Simulation summary

crystal, symmetry, case, functional, remark, top zone-centre optical mode [cm⁻¹]
LiRhF₄, #65, uniaxial strain ε = -1.2% along [010], PET-MAD-S 1.6 (machine-learned potential), without LO-TO splitting, 560
SnSTe, #24, uniaxial strain ε = -1% along [100], r²SCAN, without LO-TO splitting, 325
ordered Cs₀.₅Rb₀.₅NaSe, #99, -, LDA, without LO-TO splitting, 205
stannite Cu2ZnSiTe4, I-42m, at 3 GPa, PBEsol, without LO-TO splitting, 364